Calculated properties

When the (114) surface of Zr4PtGa3 (space group Imm2) is calculated with DFT (r2SCAN), the surface formation energy is 1.79 J m-2.

When Ti4GaB6 (space group No. 65) is calculated with DFT (r2SCAN), the total magnetic moment per atom is 0.00 Bohr magnetons per atom.

When Ru2SiO7 (space group No. 4) is calculated with r²SCAN+rVV10, the maximum on-site magnetic moment is 1.10 Bohr magnetons and the volume magnetization μ_0M is 0.00 T.

When VWNi2 (space group No. 11) is calculated with DFT (r2SCAN), the mass per unit volume is 11.77 g/cm³ and the energy relative to competing phases is 52 meV/atom.